Computed values

CuCrGeS4 in Imma; r2SCAN; largest spin moment within a sphere 2.68 μB; best other order less best altermagnet -19 meV per magnetic atom
Sc2MnGeC in P4/mmm; r2SCAN; colour CIELAB (L*) 72; colour CIELAB (a*) 0.00; colour CIELAB (b*) -2; colour CIELAB (C*) 2
CsBiSiS4 in P21/c; r2SCAN+rVV10; mean Bader basin volume (Cs) 38.6 Å³; mean Bader basin volume (Bi) 22.1 Å³; mean Bader basin volume (Si) 5.5 Å³; mean Bader basin volume (S) 32.2 Å³
Cs2Cd2Te2S in C2/m; r2SCAN+rVV10; formation energy -1.0 eV per atom
BaVTe3 in Cmc21; r2SCAN+rVV10; field gradient Vzz (Ba) -2.98 ×10²¹ V/m²; field gradient's asymmetry (Ba) 0.75; quadrupole coupling size (Ba) 17.0 MHz; highest NQR line (Ba) 9.25 MHz; field gradient Vzz (V) 1.29 ×10²¹ V/m²; field gradient's asymmetry (V) 0.44
Sc2VPt9 in P4/mmm; r2SCAN; nearest neighbours (Pt–Pt) 2.74 Å; nearest neighbours (V–Pt) 2.74 Å; nearest neighbours (Sc–Pt) 2.79 Å
Fe(C3H6O)2(SCN)2 in P-1; r2SCAN+rVV10 shifted to the HSE06 gap; refractive index at 589 nm (at 32° from b) 1.58; refractive index at 589 nm (at 18° from c) 1.65; refractive index at 589 nm (at 13° from a) 1.99
CaTi2Ir3 in P4/mmm; r2SCAN; mean Bader charge (Ca) 1.30 e; mean Bader charge (Ti) 1.60 e; mean Bader charge (Ir) -1.50 e
Sc2Rh5AuB2 in P4/mbm; r2SCAN; electrons per atom (filled shells, Sc 3d) 1.7; band centre from the Fermi level (filled shells, Sc 3d) -2.75 eV; electrons per atom (filled shells, Rh 4d) 8.3; band centre from the Fermi level (filled shells, Rh 4d) -2.91 eV; electrons per atom (filled shells, Au 5d) 9.6; band centre from the Fermi level (filled shells, Au 5d) -4.51 eV
KPbBr3 in Cmcm; r2SCAN+rVV10; mean electron effective mass 0.56 electron masses
HfHTeCl in R3m; HSE06; computed least direct gap 2.54 eV; computed band gap with spin-orbit coupling 2.03 eV; computed least direct gap with spin-orbit coupling 2.36 eV
Ca3H5Br in Cmcm; r2SCAN; electron density of states mass 1.2 m_e; effective density of conduction states at 300 K 3.3e+19 per cm³; distance to the next conduction band 0.48 eV; hole mass 0.76 m_e; hole density of states mass 1.2 m_e; effective density of valence states at 300 K 3.2e+19 per cm³
Na2YBiS4 in P2/m; r2SCAN; mean electron effective mass 0.44 electron masses
ordered Zr0.5Ti0.5Te2 in C2/m; r2SCAN+rVV10; absorption of a small sphere in water (400 to 700 nm) 16 μm²/μm³; absorption of a small sphere in water (700 to 1350 nm) 5.9 μm²/μm³
MgAg6Au in P4/mmm; r2SCAN; formation energy -0.1 eV per atom
Sc4NiCu2Ga in R-3m; r2SCAN (remark: metallic, and in good metals electrons carry most of the heat); bulk over shear modulus 2.22; longitudinal sound speed 5.43 km/s; transverse sound speed 2.88 km/s; mean sound speed 3.22 km/s; Debye temperature 372 K; minimum lattice thermal conductivity 0.94 W/(m K)
BaSnPoO6 in P312; HSE06; computed band gap 3.1 eV
Sc2Ga3Si2 in C2/m; r2SCAN; nearest neighbours (Si–Si) 2.30 Å; nearest neighbours (Ga–Si) 2.52 Å; nearest neighbours (Sc–Si) 2.75 Å
LaMg2AgAu4 in R-3m; r2SCAN; absorption of a small sphere in water (400 to 700 nm) 19 μm²/μm³; absorption of a small sphere in water (700 to 1350 nm) 4.4 μm²/μm³
Ba2CuZn4Ga3 in P-4m2; r2SCAN; field gradient Vzz (Ba) -3.62 ×10²¹ V/m²; field gradient's asymmetry (Ba) 0.45; quadrupole coupling size (Ba) 20.6 MHz; highest NQR line (Ba) 10.7 MHz; field gradient Vzz (Cu) 5.17 ×10²¹ V/m²; field gradient's asymmetry (Cu) 0.00
CoPdPt in Cmcm; r2SCAN (remark: metallic, and in good metals electrons carry most of the heat); bulk over shear modulus 2.72; longitudinal sound speed 4.69 km/s; transverse sound speed 2.33 km/s; mean sound speed 2.62 km/s; Debye temperature 324 K; minimum lattice thermal conductivity 0.90 W/(m K)
HoMgSn in I4/mmm; r2SCAN; states at the Fermi level 0.32 per eV per atom
In3GaBr6 in Cmc21; r2SCAN+rVV10; mean Bader charge (In) 0.73 e; mean Bader charge (Ga) 1.39 e; mean Bader charge (Br) -0.60 e
Sc(H2PO4)3 in R3c; r2SCAN; bulk modulus 51 GPa
LaTiTa3O11 in C2; HSE06; computed band gap 4.6 eV
K2ErSbTe4 in P2/m; r2SCAN+rVV10 (remark: 4f levels left out); energy above hull 2 meV/atom; density 5.24 g/cm³; formation energy with spin-orbit coupling -1.109 eV/atom
SrAg2SiSe2S2 in C2; r2SCAN; bulk modulus 46 GPa
C2H8Br3CuNO in P-1; r2SCAN+rVV10; energy above hull 91 meV/atom; cohesive energy 3.61 eV/atom; density 3.01 g/cm³
Y6BiAs2S3 in C2/m; r2SCAN; quadrupole coupling size (As) 15.2 MHz; highest NQR line (As) 7.61 MHz
HfZr2Ni4As4 in Pm; r2SCAN; states at the Fermi level 0.18 per eV per atom
SrCuF6 in R-3m; r2SCAN; mean Bader basin volume (Sr) 15.9 Å³; mean Bader basin volume (Cu) 6.3 Å³; mean Bader basin volume (F) 12.6 Å³
Cs3Nd2ErS6 in C2/m; r2SCAN+rVV10; electrons per atom (filled shells, Cs 5p) 6.0; band centre from the valence band top (filled shells, Cs 5p) -7.87 eV; electrons per atom (filled shells, Nd 5d) 1.8; electrons per atom (filled shells, Er 5d) 1.8; electrons per atom (filled shells, S 3p) 4.9; band centre from the valence band top (filled shells, S 3p) -1.26 eV